First-principles data

DFT (r2SCAN) run on rubidium metatitanate [Cmce, #64] finished: calculated density = 3.71 g/cm³, energy relative to competing phases = 6 meV atom⁻¹, atomization energy per atom = 5.07 eV per atom
DFT (r2SCAN) run on Ag2HgGeTe4 [I-4] finished: calculated density = 6.42 g/cm³, energy relative to competing phases = -10 meV atom⁻¹, atomization energy per atom = 2.52 eV per atom
r2SCAN+rVV10 run on ZnLaGeH [P3m1, #156] finished: calculated density = 6.68 g/cm³, energy relative to competing phases = -87 meV atom⁻¹, atomization energy per atom = 3.87 eV per atom
DFT (r2SCAN) run on B2 IrSc finished: calculated density = 11.88 g/cm³, energy relative to competing phases = -122 meV atom⁻¹, atomization energy per atom = 6.70 eV per atom, DOS(EF) = 0.19 per eV per atom
DFT (r2SCAN) run on TaLi5O5 [C2/m, #12] finished: calculated density = 4.61 g/cm³, energy relative to competing phases = 4 meV atom⁻¹, atomization energy per atom = 5.26 eV per atom
revTPSS run on layered perovskite distrontium ruthenate finished: calculated density = 5.92 g/cm³, DOS(EF) = 0.34 per eV per atom; vs measured: density = 5.911 g/cm³ (K2NiF4 type)
DFT (r2SCAN) run on W5Si3N [P63/mcm, #193] finished: calculated density = 14.20 g/cm³, energy relative to competing phases = 340 meV atom⁻¹, atomization energy per atom = 6.54 eV per atom, DOS(EF) = 0.59 per eV per atom
DFT (r2SCAN) run on PZT 50/50 [P4mm, #99] finished: calculated density = 7.83 g/cm³, energy relative to competing phases = 19 meV atom⁻¹, atomization energy per atom = 5.91 eV per atom
DFT (r2SCAN) run on Hg12Sb [Im-3, #204] finished: calculated density = 12.39 g/cm³, atomization energy per atom = 0.54 eV per atom, DOS(EF) = 0.48 per eV per atom
r2SCAN+D4 run on bismuth arsenide [R3m, #160] finished: calculated density = 8.41 g/cm³, energy relative to competing phases = -44 meV atom⁻¹, DOS(EF) = 0.02 per eV per atom
DFT (r2SCAN) run on Co7Fe3 [P4/mmm, #123] finished: calculated density = 8.60 g/cm³, energy relative to competing phases = 0 meV atom⁻¹, atomization energy per atom = 4.82 eV per atom, DOS(EF) = 0.53 per eV per atom
DFT (r2SCAN) run on Ni2PdSi4 [C2/m] finished: calculated density = 5.94 g/cm³, energy relative to competing phases = 74 meV atom⁻¹, atomization energy per atom = 4.95 eV per atom, DOS(EF) = 0.27 per eV per atom